Within LAK on r2SCAN geometries, an O atom (bonded to 3 In and 1 Ga; 2.54 Å from the defect) at an O vacancy with one H 2.0 Å away (charge -1; as H on metal; the missing O was bonded to 1 In and 2 Ga; the metals nearest to the vacant site are In at 1.5 Å, Ga at 2.0 Å, Ga at 2.6 Å, Zn at 3.3 Å and Ga at 3.4 Å) in amorphous oxide with a metal composition of In:Ga:Zn = 2:3:1 (remark: such values missed their lab check; a learned potential made the glass; it may ionize in a larger cell; metals trap two of the electrons, and in HSE06 such forms are almost never as stable as charge +1) is found to have a nuclear quadrupole coupling constant C_Q of ¹⁷O of -3.46 MHz.
Within HSE06 on r2SCAN geometries, an O atom (bonded to 4 In; 2.12 Å from the defect) at an O vacancy holding two H (charge +2; as one H on metal and a hydroxyl; the missing O was bonded to 3 In and 1 Zn; nearest metals In at 2.1 Å, In at 2.1 Å, In at 2.6 Å, Zn at 2.9 Å and In at 3.2 Å) in amorphous In-Zn-O with In:Zn = 2:1 (remark: such values missed their lab check; a learned potential made the glass) is found to have a nuclear quadrupole coupling constant C_Q of ¹⁷O of 3.16 MHz.
Within r²SCAN, an O atom (bonded to 4 In; to 4 In and 1 Ga without the defect; 2.70 Å from the defect) at an O vacancy holding one H (charge +1; as H on metal; the missing O was bonded to 1 In and 2 Ga; nearest metals Ga at 1.9 Å, Ga at 2.5 Å, In at 2.6 Å, In at 2.9 Å and Ga at 3.6 Å) in amorphous In-Ga oxide (In:Ga = 2:1) (remark: such values missed their lab check; a learned potential made the glass) is found to have a nuclear quadrupole coupling constant C_Q of ¹⁷O of 2.23 MHz and an EFG asymmetry parameter η of 0.44.
An O atom (of a hydroxyl; neighbours Ga at 1.93 Å (which has 4 O), Zn at 2.13 Å (4 O), Zn at 2.19 Å (4 O); H at 0.993 Å; 0.99 Å from the defect) at interstitial H (charge +1; as a hydroxyl; nearest metals Zn at 2.4 Å, Ga at 2.5 Å, Zn at 2.6 Å, Ga at 2.6 Å and Zn at 2.8 Å) in amorphous Ga-Zn-O with Ga:Zn = 1:5 was studied in r²SCAN (remark: such values missed their lab check; a learned potential made the glass), where its nuclear quadrupole coupling constant C_Q of ¹⁷O equals -4.45 MHz and its EFG asymmetry parameter η equals 0.61.
Within r²SCAN, an O atom (neighbours Zn at 1.99 Å (which has 4 O), In at 2.11 Å (6 O), In at 2.12 Å (5 O); 3.23 Å from the defect) at an O vacancy (charge 0; the missing O was bonded to 3 In and 1 Zn; nearest metals In at 2.0 Å, In at 2.2 Å, In at 2.5 Å, Zn at 3.3 Å and In at 3.5 Å) in amorphous In-Zn-O with In:Zn = 5:1 (remark: such values missed their lab check; a learned potential made the glass; it may ionize in a larger cell) is found to have a nuclear quadrupole coupling constant C_Q of ¹⁷O of 4.65 MHz and an EFG asymmetry parameter η of 0.55.
An O atom (bonded to 3 In and 1 Zn; 3.81 Å from the defect) at an O vacancy holding one H (charge -1; as H on metal; the missing O was bonded to 1 In, 1 Ga and 1 Zn; nearest metals Zn at 1.7 Å, In at 1.9 Å, Ga at 2.3 Å, Ga at 2.6 Å and Ga at 3.1 Å) in amorphous InGaZnO4 was studied in r²SCAN (remark: such values missed their lab check; a learned potential made the glass; it may ionize in a larger cell; metals trap two of the electrons, and in HSE06 such forms are almost never as stable as charge +1), where its nuclear quadrupole coupling constant C_Q of ¹⁷O equals -2.94 MHz and its EFG asymmetry parameter η equals 0.81.
An O atom (bonded to 3 Ga; 2.97 Å from the defect) at interstitial H (charge +1; as a hydroxyl; nearest metals Ga at 2.4 Å, Zn at 2.4 Å, Ga at 2.6 Å, Ga at 3.1 Å and Ga at 3.3 Å) in amorphous Ga-Zn-O with Ga:Zn = 2:1 was studied in r²SCAN (remark: such values missed their lab check; a learned potential made the glass), where its nuclear quadrupole coupling constant C_Q of ¹⁷O equals 6.91 MHz and its EFG asymmetry parameter η equals 0.31.
An O atom (bonded to 3 In and 1 Ga at 1.99 to 2.26 Å) (the higher in coupling of 2 such) in amorphous In-Ga-O with In:Ga = 1:1 (pristine, quenched model 6) was studied in r2SCAN with semicore states (remark: such values missed their lab check; a learned potential made the glass), where its nuclear quadrupole coupling constant C_Q of ¹⁷O equals 1.43 MHz.
Within LAK on r2SCAN geometries, an O atom (bonded to 3 In; 3.15 Å from the defect) at an O vacancy (charge +2; the missing O was bonded to 3 Ga; nearest metals Ga at 2.0 Å, Ga at 2.1 Å, Ga at 2.2 Å, In at 3.2 Å and Ga at 3.7 Å) in amorphous In-Ga oxide (In:Ga = 1:2) (remark: such values missed their lab check; a learned potential made the glass; includes a lasting rearrangement of the glass) is found to have a nuclear quadrupole coupling constant C_Q of ¹⁷O of 5.13 MHz.
An O atom (bonded to 3 Ga; 2.91 Å from the defect) at interstitial H (charge -1; as a hydroxyl; nearest metals Ga at 2.4 Å, Ga at 2.5 Å, Ga at 2.8 Å, Ga at 3.0 Å and Ga at 3.2 Å) in amorphous Ga-Zn-O with Ga:Zn = 5:1 was studied in r²SCAN (remark: such values missed their lab check; a learned potential made the glass; metals trap two of the electrons; includes a lasting rearrangement of the glass), where its nuclear quadrupole coupling constant C_Q of ¹⁷O equals 5.39 MHz and its EFG asymmetry parameter η equals 0.39.
Within LAK on r2SCAN geometries, an O atom (bonded to 2 In and 1 Ga; 3.66 Å from the defect) at an O vacancy holding one H (charge -1; as H on metal; the missing O was bonded to 2 In and 1 Ga; nearest metals Ga at 1.6 Å, In at 1.6 Å, In at 2.8 Å, Ga at 3.2 Å and Zn at 3.5 Å) in amorphous oxide with a metal composition of In:Ga:Zn = 2:1:2 (remark: such values missed their lab check; a learned potential made the glass; it may ionize in a larger cell; metals trap two of the electrons, and in HSE06 such forms are almost never as stable as charge +1) is found to have a nuclear quadrupole coupling constant C_Q of ¹⁷O of 5.05 MHz.
An O atom (bonded to 3 Ga; 3.30 Å from the defect) at an O vacancy (charge 0; the missing O was bonded to 4 Ga; nearest metals Ga at 1.2 Å, Ga at 1.7 Å, Ga at 2.2 Å, Ga at 2.5 Å and Ga at 3.5 Å) in Ga2O3 in the amorphous state was studied in r²SCAN (remark: such values missed their lab check; a learned potential made the glass), where its nuclear quadrupole coupling constant C_Q of ¹⁷O equals 5.41 MHz and its EFG asymmetry parameter η equals 0.49.
An O atom (bonded to 3 In and 1 Ga; 3.39 Å from the defect) at an O vacancy (charge 0; the missing O was bonded to 1 In and 2 Ga; nearest metals In at 1.6 Å, Ga at 1.7 Å, Ga at 2.2 Å, Zn at 3.4 Å and Zn at 3.5 Å) in amorphous oxide with a metal composition of In:Ga:Zn = 2:1:1 was studied in r²SCAN (remark: such values missed their lab check; a learned potential made the glass), where its nuclear quadrupole coupling constant C_Q of ¹⁷O equals 3.77 MHz and its EFG asymmetry parameter η equals 0.88.
An O atom (bonded to 1 In and 2 Ga at 1.81 to 2.13 Å) in amorphous In-Ga oxide (In:Ga = 1:5) (defect-free, quenched sample 4) was studied in LAK on r2SCAN geometries (remark: such values missed their lab check; a learned potential made the glass), where its nuclear quadrupole coupling constant C_Q of ¹⁷O equals 4.42 MHz.
Within LAK on r2SCAN geometries, an O atom (bonded to 4 Zn at 1.97 to 2.00 Å) in amorphous In-Zn-O with In:Zn = 1:3 (pristine, quenched model 7) (remark: such values missed their lab check; a learned potential made the glass) is found to have a nuclear quadrupole coupling constant C_Q of ¹⁷O of -2.01 MHz.
Within LAK on r2SCAN geometries, an O atom (bonded to 3 In and 1 Zn; 2.83 Å from the defect) at interstitial H (charge -1; as a hydroxyl; nearest metals In at 2.3 Å, Zn at 2.3 Å, Zn at 2.6 Å, In at 2.7 Å and In at 2.8 Å) in amorphous In-Ga-Zn oxide (In:Ga:Zn = 3:1:1) (remark: such values missed their lab check; a learned potential made the glass; it may ionize in a larger cell; metals trap two of the electrons, and in HSE06 such forms are almost never as stable as charge +1) is found to have a nuclear quadrupole coupling constant C_Q of ¹⁷O of 2.36 MHz.
An O atom (bonded to 4 Zn at 1.90 to 2.02 Å) in amorphous oxide with a metal composition of In:Ga:Zn = 1:1:2 (pristine, quenched model 8) was studied in r2SCAN with semicore states (remark: such values missed their lab check; a learned potential made the glass), where its nuclear quadrupole coupling constant C_Q of ¹⁷O equals 3.16 MHz.
Within LAK on r2SCAN geometries, an O atom (bonded to 2 In and 1 Zn; 3.16 Å from the defect) at interstitial H (charge -1; as H on metal; nearest metals Ga at 1.8 Å, In at 2.1 Å, Ga at 2.5 Å, Zn at 2.6 Å and Ga at 2.6 Å) in amorphous oxide with a metal composition of In:Ga:Zn = 1:3:2 (remark: such values missed their lab check; a learned potential made the glass; usually not the lowest form at this charge) is found to have a nuclear quadrupole coupling constant C_Q of ¹⁷O of 5.05 MHz.
An O atom (bonded to 2 Ga and 1 Zn at 1.83 to 1.99 Å) in amorphous Ga-Zn-O with Ga:Zn = 1:1 (pristine, quenched model 5) was studied in LAK on r2SCAN geometries (remark: such values missed their lab check; a learned potential made the glass), where its nuclear quadrupole coupling constant C_Q of ¹⁷O equals 4.29 MHz.
An O atom (of a hydroxyl; neighbours Ga at 1.87 Å (which has 4 O), Zn at 2.03 Å (4 O); H at 0.976 Å; 0.98 Å from the defect) at interstitial H (charge -1; as a hydroxyl; nearest metals Ga at 2.3 Å, Zn at 2.4 Å, Ga at 2.6 Å, Ga at 2.7 Å and Zn at 2.8 Å) in amorphous Ga-Zn-O with Ga:Zn = 1:2 was studied in LAK on r2SCAN geometries (remark: such values missed their lab check; a learned potential made the glass; it may ionize in a larger cell; metals trap two of the electrons, and in HSE06 such forms are almost never as stable as charge +1), where its nuclear quadrupole coupling constant C_Q of ¹⁷O equals 6.85 MHz and its EFG asymmetry parameter η equals 0.66.
Within HSE06 on r2SCAN geometries, an O atom (bonded to 2 Ga and 1 Zn; 3.80 Å from the defect) at an O vacancy (charge +2; the missing O was bonded to 2 In, 1 Ga and 1 Zn; nearest metals Ga at 2.0 Å, In at 2.1 Å, Zn at 2.2 Å, In at 2.2 Å and In at 3.4 Å) in amorphous In-Ga-Zn oxide (In:Ga:Zn = 3:2:1) (remark: such values missed their lab check; a learned potential made the glass) is found to have a nuclear quadrupole coupling constant C_Q of ¹⁷O of 5.46 MHz.
An O atom (bonded to 1 In and 2 Ga; 3.98 Å from the defect) at an O vacancy holding one H (charge +1; as H on metal; the missing O was bonded to 1 In, 1 Ga and 1 Zn; nearest metals Ga at 1.9 Å, In at 2.1 Å, Zn at 2.2 Å, Ga at 3.5 Å and Zn at 3.6 Å) in amorphous In-Ga-Zn oxide (In:Ga:Zn = 1:4:1) was studied in HSE06 on r2SCAN geometries (remark: such values missed their lab check; a learned potential made the glass), where its nuclear quadrupole coupling constant C_Q of ¹⁷O equals 4.74 MHz.
An O atom (bonded to 2 In and 2 Zn; 2.64 Å from the defect) at interstitial H (charge -1; as H on metal; nearest metals Zn at 1.7 Å, In at 2.0 Å, Zn at 2.8 Å, In at 3.3 Å and Zn at 3.4 Å) in amorphous In-Ga-Zn oxide (In:Ga:Zn = 1:1:4) was studied in LAK on r2SCAN geometries (remark: such values missed their lab check; a learned potential made the glass; usually not the lowest form at this charge), where its nuclear quadrupole coupling constant C_Q of ¹⁷O equals -2.08 MHz.
An O atom (bonded to 3 In; to 4 In without the defect; 2.36 Å from the defect) at an O vacancy (charge +2; the missing O was bonded to 2 In, 1 Ga and 1 Zn; nearest metals In at 2.1 Å, Zn at 2.3 Å, Ga at 2.5 Å, In at 2.7 Å and In at 3.4 Å) in amorphous In-Ga-Zn oxide (In:Ga:Zn = 4:2:3) was studied in LAK on r2SCAN geometries (remark: such values missed their lab check; a learned potential made the glass), where its nuclear quadrupole coupling constant C_Q of ¹⁷O equals 3.92 MHz.
Within LAK on r2SCAN geometries, an O atom (bonded to 3 In and 1 Ga at 2.00 to 2.25 Å) in amorphous oxide with a metal composition of In:Ga:Zn = 5:1:3 (pristine, quenched model 6) (remark: such values missed their lab check; a learned potential made the glass) is found to have a nuclear quadrupole coupling constant C_Q of ¹⁷O of 3.94 MHz.
Within LAK on r2SCAN geometries, an O atom (bonded to 3 In at 2.05 to 2.12 Å) in amorphous oxide with a metal composition of In:Ga:Zn = 10:1:1 (pristine, quenched model 7) (remark: such values missed their lab check; a learned potential made the glass) is found to have a nuclear quadrupole coupling constant C_Q of ¹⁷O of -4.67 MHz.
An O atom (bonded to 4 In at 2.12 to 2.45 Å) in In2O3 in the amorphous state (pristine, quenched model 5) was studied in r2SCAN with semicore states (remark: such values missed their lab check; a learned potential made the glass), where its nuclear quadrupole coupling constant C_Q of ¹⁷O equals -3.05 MHz.
An O atom (bonded to 3 In and 1 Zn; 2.99 Å from the defect) at an O vacancy with one H 4.1 Å away (charge -1; as H on metal; the missing O was bonded to 2 In and 2 Zn; the metals nearest to the vacant site are Zn at 1.6 Å, In at 1.8 Å, In at 2.5 Å, In at 3.1 Å and Zn at 3.3 Å) in amorphous In-Zn-O with In:Zn = 1:1 was studied in LAK on r2SCAN geometries (remark: such values missed their lab check; a learned potential made the glass; metals trap two of the electrons, and in HSE06 such forms are almost never as stable as charge +1), where its nuclear quadrupole coupling constant C_Q of ¹⁷O equals -2.47 MHz.
Within HSE06 on r2SCAN geometries, an O atom (bonded to 4 In; to 3 In without the defect; 3.82 Å from the defect) at interstitial H (charge +1; as a hydroxyl; nearest metals Ga at 2.3 Å, Ga at 2.6 Å, In at 2.7 Å, Zn at 3.2 Å and In at 3.2 Å) in amorphous oxide with a metal composition of In:Ga:Zn = 4:1:1 (remark: such values missed their lab check; a learned potential made the glass) is found to have a nuclear quadrupole coupling constant C_Q of ¹⁷O of 2.98 MHz.
An O atom (bonded to 2 In, 1 Ga and 1 Zn; 2.62 Å from the defect) at interstitial H (charge -1; as a hydroxyl; nearest metals Zn at 2.6 Å, Zn at 2.6 Å, In at 2.6 Å, In at 2.8 Å and In at 2.8 Å) in amorphous oxide with a metal composition of In:Ga:Zn = 2:1:3 was studied in HSE06 on r2SCAN geometries (remark: such values missed their lab check; a learned potential made the glass; it may ionize in a larger cell; metals trap two of the electrons, and in HSE06 such forms are almost never as stable as charge +1; includes a lasting rearrangement of the glass), where its nuclear quadrupole coupling constant C_Q of ¹⁷O equals -3.43 MHz.
Within HSE06 on r2SCAN geometries, an O atom (bonded to 2 Ga and 1 Zn; 3.10 Å from the defect) at interstitial H (charge -1; as H on metal; nearest metals Ga at 1.6 Å, Ga at 2.7 Å, Zn at 2.7 Å, Zn at 3.0 Å and Zn at 3.3 Å) in amorphous oxide with a metal composition of In:Ga:Zn = 1:2:1 (remark: such values missed their lab check; a learned potential made the glass; usually not the lowest form at this charge) is found to have a nuclear quadrupole coupling constant C_Q of ¹⁷O of 5.27 MHz.
Within LAK on r2SCAN geometries, an O atom (bonded to 2 Ga and 1 Zn at 1.85 to 1.94 Å) in amorphous In-Ga-Zn oxide (In:Ga:Zn = 1:3:6) (defect-free, quenched sample 5) (remark: such values missed their lab check; a learned potential made the glass) is found to have a nuclear quadrupole coupling constant C_Q of ¹⁷O of -3.64 MHz.